H at the [12̄10](101̄2) STGB in hcp Ru (tilt axis [12̄10], boundary plane (101̄2)), solute coverage of one atom per 0.69 nm² by GGA-PBEsol (remark: the same calculation in r2SCAN missed its lab check) => ΔE_seg for the lowest-energy segregation site, bulk Ru interstitial reference (negative = attractive) -0.11 eV